DFT results

We ran HSE06 on interstitial H near the interface of SiO2 on relaxed Si0.25Ge0.75(001) (1.0 Å into the amorphous SiO2 from interface 2, bonded to 1 Ge + 1 Si at charge +1, bonded to 1 Si at charge -1) (remark: one site in one model; its depth differs with its charge; this method missed its lab check) and found that its Et − Ev (+1/-1), Si0.25Ge0.75 is 0.49 eV, its CTL (+1/-1) depth below the Si0.25Ge0.75 CBM is 0.34 eV, its thermodynamic transition level ε(+1/-1) relative to the valence band maximum of amorphous SiO2 is 4.88 eV and its trap depth below the conduction band of amorphous SiO2, +1/-1 transition is 2.59 eV.